Computed values

According to r2SCAN, orthorhombic Ba<sub>2</sub>ZnSe<sub>3</sub> (Pnma) has a formation energy of -1.88 eV/atom.

According to r2SCAN, tetragonal BaPbI (P4/nmm) has a width of the clear window above the lowest plasmon of 0.00 eV, a width of the hyperbolic range of photon energy of 1.83 eV, a chroma C* of 28, a lightness L* of 70, a redness a* of 13 and a yellowness b* of 24.

At the r2SCAN+rVV10 level, monoclinic TlFeS<sub>2</sub> (C2/m) shows an electron effective mass of 3.09 m_e.

According to r2SCAN+D4, orthorhombic Hg<sub>2</sub>SbBr (Pmma) has a volume of 34.9 Å³/atom.

According to harmonic phonons in HSE06 (as a correction to r2SCAN's), monoclinic La<sub>2</sub>AcNpO<sub>8</sub> (C2/c) (element: Np) has a root-mean-square displacement of Np along one axis at 0 K by HSE06 of 0.0252 Å and a root-mean-square displacement of Np along one axis at 298 K by HSE06 of 0.061 Å.

At the r2SCAN with independent particles and HSE06's gap level, rhombohedral Na<sub>6</sub>Te<sub>5</sub> (R-3m) (gap: HSE06, wavelength: 589, thickness: 500) shows a spread of the onset of absorption between polarisations of 0.80 eV, a limiting solar efficiency of a film 500 nm thick of 12.7 % and an electronic permittivity by independent particles of 8.82.

At the r2SCAN level, PbLaAlTiO6 (R3) shows a density of 7.44 g/cm³, an energy above competing phases of 29 meV/atom and a cohesive energy of 6.26 eV/atom.

According to a learned potential, Reuss's bound at 300 K, on a structure that the potential relaxed and DFT didn't, Ce4Rh3 (I-43d) has a Reuss bulk modulus at 300 K by a learned potential of 68.9 GPa.